## reaction Rh(CH2CHCHCH2)(Cp)* → Rh(CH2CHCCH2)(Cp)* + H* on Rh(111)
rev-vdW-DF2 results
remark: this method missed its lab check
intrinsic activation energy of the surface step, from the adsorbed reactant: 0.65 eV
E<sub>TS</sub> − E(gas-phase reactant): -2.18 eV

## reaction SiI* → I* + Si* on Si/Ti-terminated C54-TiSi2(131) (axes a < b < c)
r2SCAN+rVV10//rev-vdW-DF2 results
remark: the same calculation in rev-vdW-DF2 missed its lab check; the surface itself rearranges
intrinsic activation energy of the surface step, from the adsorbed reactant: 0.52 eV

## HCOOH* → CHOH* + O* on Ru(0001) precovered with 9.8 CO/nm², A = 1.02 nm²
rev-vdW-DF2 results
remark: this method missed its lab check on clean surfaces' barriers
intrinsic activation energy of the surface step, from the adsorbed reactant: 1.45 eV
E<sub>a</sub> of the reverse step, with the products adsorbed apart as the reference: 1.45 eV
change in transition-state energy from the clean surface, with both energies relative to the gas: 0.50 eV

## H loss from adsorbed Mo(NH)Cl to give MoNCl* and H* on β-Mo<sub>2</sub>N(001) with Mo/N termination
optB88-vdW//rev-vdW-DF2 results
remark: the same calculation in rev-vdW-DF2 missed its lab check
intrinsic activation energy of the surface step, from the adsorbed reactant: 1.12 eV

## elementary step MoO<sub>2</sub>* → MoO* + O* on Si-covered Mo(321) with 16.2 preadsorbed Si atoms per nm², A = 1.11 nm²
r2SCAN+rVV10//rev-vdW-DF2 results
remark: the same calculation in rev-vdW-DF2 missed its lab check on clean surfaces' barriers; the surface itself rearranges; the barrier may be far too high, as the path may not begin at the reactant's lowest pose; the saddle has no imaginary mode on a rigid slab
intrinsic activation energy of the surface step, from the adsorbed reactant: 1.72 eV

## elementary step CH<sub>3</sub>N(CH<sub>2</sub>)CH<sub>3</sub>* + * → CH<sub>3</sub>N(CH<sub>2</sub>)CH<sub>2</sub>* + H* on Ni(111)
rev-vdW-DF2 results
remark: this method missed its lab check
intrinsic activation energy of the surface step, from the adsorbed reactant: 0.81 eV

## carbon-depositing step CC(O)O* → CO<sub>2</sub>* + C* on the (211) face of iridium
optB88-vdW//rev-vdW-DF2 results
remark: the same calculation in rev-vdW-DF2 missed its lab check
intrinsic activation energy of the surface step, from the adsorbed reactant: 1.07 eV

## the reaction WO2F* → WOF* + O* on Si-terminated tetragonal WSi2(112)
r2SCAN+rVV10//rev-vdW-DF2 results
remark: the same calculation in rev-vdW-DF2 missed its lab check; the saddle has no imaginary mode on a rigid slab; the surface itself rearranges; the barrier may be too low, as DFT didn't follow the whole path
intrinsic activation energy of the surface step, from the adsorbed reactant: 1.24 eV